Computed values

DFT-PBEsol run on ordered Cd0.5Zn0.5O [R3m, No. 160], (11-20) face, thickness t = 6.7 Å finished: ionization energy = 5.8 eV